{"formula": "Ca2Bi2O2Se3", "sg": "#12", "xc": "r2SCAN", "net moment [μB per atom]": 0.00}
{"formula": "Cu2PtSi", "sg": "#15", "xc": "r2SCAN", "net moment [μB per atom]": 0.00}
{"formula": "Li2FeF4", "sg": "#65", "xc": "r2SCAN+U", "volume [Å³ per atom]": 14.5}
{"formula": "Cu2Au4O3", "sg": "#115", "xc": "r2SCAN", "net moment [μB per atom]": 0.00}
{"formula": "Sr4GaTi2RuO12", "sg": "#12", "xc": "r2SCAN+U", "net moment [μB per atom]": 0.00}
{"formula": "Sr2SnC3", "sg": "#55", "xc": "r2SCAN+rVV10", "remark": "the magnetic order is undecided", "largest atomic moment [μB]": 0.05, "magnetisation [T]": 0.02, "size of the spin polarisation at Fermi level [%]": 30}
{"formula": "VNiC", "sg": "P-1", "xc": "r2SCAN", "energy of formation [eV per atom]": -0.33}
{"formula": "Zr8O3N2", "sg": "C2/m", "xc": "r2SCAN", "bulk modulus [GPa]": 183}
{"formula": "Ba3Sn4Ge2", "sg": "#156", "xc": "r2SCAN", "net moment [μB per atom]": 0.00}
{"formula": "Ba5Sb4", "sg": "#64", "xc": "r2SCAN+rVV10", "bulk modulus [GPa]": 31}
{"formula": "Nb5ZnGa3", "sg": "#193", "case": "no spin", "xc": "r2SCAN+rVV10", "shear modulus [GPa]": 89.2, "Young's modulus [GPa]": 229}
{"formula": "BaFe2TiO6", "sg": "#12", "xc": "r2SCAN+U", "largest atomic moment [μB]": 3.88, "magnetisation [T]": 0.00, "lead of parallel spins over the best other order [meV per magnetic atom]": -115}
{"formula": "PmP2O6Br", "sg": "#96", "xc": "r2SCAN", "density [g/cm³]": 3.54, "energy above competing phases [meV/atom]": 9}
{"formula": "BaMnO2", "sg": "#122", "xc": "r2SCAN+U", "largest atomic moment [μB]": 3.98, "magnetisation [T]": 0.00, "lead of parallel spins over the best other order [meV per magnetic atom]": -60.2}
{"formula": "Sr2CaH6", "sg": "#189", "xc": "r2SCAN", "net moment [μB per atom]": 0.00}
{"formula": "TaWS5", "sg": "#11", "case": "no spin", "xc": "r2SCAN+rVV10", "volume [Å³ per atom]": 19.3}